Computed values

## rhodium (0001) surface (R-3m, rhombohedral), film thickness 19.6 Å
WC results
DOS within ~0.2 eV of EF: 1.641 states/eV per atom

## Ru4PdSi5 (1 1 0) surface (P4/mmm, tetragonal), film thickness 8.3 Å
optB88-vdW results
DOS within ~0.2 eV of EF: 0.434 states/eV per atom

## Ca6Pt5Ag (0 1 0) surface (Cmmm, orthorhombic), film thickness 22.0 Å
HSE06 results
remark: doubtful: the k-mesh, or the interpolation on it, may be too coarse
DOS within ~0.2 eV of EF: 0.163 states/eV per atom

## CaIr2SiGe (1 0 0) surface (I4mm, tetragonal), film thickness 4.1 Å
v2-sregTM results
DOS within ~0.2 eV of EF: 0.646 states/eV per atom

## La5GaSe4 (I4/m), (100) surface, 4.8 Å film
r2SCAN results
DOS within ~0.2 eV of EF: 0.757 states/eV per atom

## Cu2InSe2S (Cc), (010) surface, 11.7 Å film
PBEsol results
DOS within ~0.2 eV of EF: 0.610 states/eV per atom

## CaRhSi (P4/nmm)
HISS results
DOS within ~0.2 eV of EF: 0.341 states/eV per atom

## Ag5Sn (1 0 0) surface (Cmmm, orthorhombic), film thickness 4.2 Å
r2SCAN results
DOS within ~0.2 eV of EF: 0.351 states/eV per atom

## Nb2Se3 (P3m1, trigonal), isolated sheet, N = 3 layers
r2SCAN results
DOS within ~0.2 eV of EF: 0.458 states/eV per atom

## Pt5NiGe4 (Amm2), (010) surface, 5.2 Å film
r2SCAN results
remark: doubtful
DOS within ~0.2 eV of EF: 0.515 states/eV per atom

## NiAgIn2 (Imm2), (100) surface, 8.8 Å film
r2SCAN results
DOS within ~0.2 eV of EF: 0.428 states/eV per atom

## CuPSe (Pnma), (001) surface, 10.7 Å film
r2SCAN results
DOS within ~0.2 eV of EF: 0.478 states/eV per atom